Computed values

An ordered monolayer of the carboxylic acid C7H6O2 (R-COOH → RCOO* + ½ H2, R = phenyl) on clean Ir(111) single-crystal surface (5.24 molecules/nm², 2 per cell) was studied in rev-vdW-DF2, where its average number of bonds to the surface equals 2 per molecule and its mean molecule–substrate oxygen–iridium bond distance equals 2.10 Å.
An ordered monolayer of the carboxylic acid C8H8O2 (R-COOH → RCOO* + ½ H2, R = benzyl) on bare (110)-oriented NiAl surface (4.33 molecules/nm², 2 per cell) was studied in rev-vdW-DF2, where its average number of bonds to the surface equals 2 per molecule and its mean molecule–substrate oxygen–aluminum bond distance equals 1.90 Å.